With HSE06 hybrid DFT, we obtain for Cs3Rb3NiF8 in R-3m a calculated least direct gap of 4.83 eV. Calculations on KMnCl2F in P4/mmm with r2SCAN+U yield a calculated least direct gap of 4.81 eV. With HSE06 hybrid DFT, we obtain for Ruddlesden–Popper NaO₄SmTi in P4/nmm (remark: 4f levels left out) a calculated least direct gap of 4.28 eV. Calculations on Ac₂HN₃Ti in Immm with r2SCAN meta-GGA yield a calculated least direct gap of 0.25 eV and a calculated band gap with spin-orbit coupling of 0.24 eV. Calculations on C12H13NO8 in P-1 with HSE06 hybrid DFT yield a calculated least direct gap of 4.34 eV and a calculated band gap with spin-orbit coupling of 4.32 eV. Calculations on BrF₈Na₂ in C2/m with HSE06 hybrid DFT yield a calculated least direct gap of 3.67 eV. Calculations on spinel tin nitride in Fd3̄m with HSE06 hybrid DFT yield a calculated least direct gap of 1.64 eV, a calculated band gap with spin-orbit coupling of 1.64 eV and a calculated least direct gap with spin-orbit coupling of 1.64 eV. When Sn3N4 (Fd-3m) is measured, the band gap is 1.55 eV (γ, spinel) and the band gap is 1.6 eV (γ, spinel, direct, approximate). With HSE06 hybrid DFT, we obtain for Na₃PuS₆Ti₂ in C2/m a calculated least direct gap of 1.09 eV. Calculations on K₂O₄PmY in P2/m with HSE06 hybrid DFT (remark: 4f levels left out) yield a calculated least direct gap of 5.35 eV. With HSE06 hybrid DFT, we obtain for Br₈Mn₇O₁₈Sb₁₀ in P1̄ a calculated least direct gap of 3.07 eV and a calculated band gap with spin-orbit coupling of 3.04 eV. With HSE06 hybrid DFT, we obtain for CeCl₆K₂Li in P2₁/c a calculated least direct gap of 4.85 eV. Calculations on BaCa2ZnS4 in Cmcm with HSE06 hybrid DFT yield a calculated least direct gap of 3.36 eV and a calculated band gap with spin-orbit coupling of 3.02 eV.